DFT results

According to HSE, a defect pair of an oxygen atom occupying a carbon lattice site and a silicon vacancy defect (OC–VSi) in 3C-silicon carbide (F$\bar{4}$3m) (3C polytype, charge 0, spin 1, about C3v symmetry, nucleus: Si with 4 C at 1.83 to 1.91 Å, 1.83 Å from the atom with the most spin, mean of 3 alike) (remark: the isotropic part lacks core polarization) has a ²⁹Si principal hyperfine coupling constant (smallest in magnitude) of 12.6 MHz, a ²⁹Si principal hyperfine coupling constant (intermediate in magnitude) of 12.7 MHz and a ²⁹Si HF tensor principal value A$_{ii}$ (largest in magnitude) of 13.0 MHz.
At the HSE level, a defect pair of antimony on a lattice site and the carbon interstitial ($\mathrm{Sb_{Si}}$–$\mathrm{C_{i}}$) in Si (silicon) (charge +2, spin 1/2, about Cs symmetry, nucleus: Si with 1 C at 1.85 Å and 3 Si at 2.34 to 2.43 Å, 1.85 Å from the atom with the most spin) (remark: the isotropic part lacks core polarization) shows a ²⁹Si principal hyperfine coupling constant (smallest in magnitude) of 29.4 MHz, a ²⁹Si principal hyperfine coupling constant (intermediate in magnitude) of 31.6 MHz and a ²⁹Si HF tensor principal value A$_{ii}$ (largest in magnitude) of 32.9 MHz.
According to HSE, a defect pair of a carbon atom occupying a silicon lattice site and a gallium atom occupying a silicon lattice site (CSi–GaSi) in alpha-quartz silica (charge 0, spin 1/2, about C1 symmetry, nucleus: Si with 4 O at 1.60 to 1.66 Å, 1.66 Å from the atom with the most spin) (remark: the isotropic part lacks core polarization) has a ²⁹Si principal hyperfine coupling constant (smallest in magnitude) of 38.1 MHz, a ²⁹Si principal hyperfine coupling constant (intermediate in magnitude) of 40.5 MHz and a ²⁹Si HF tensor principal value A$_{ii}$ (largest in magnitude) of 41.3 MHz.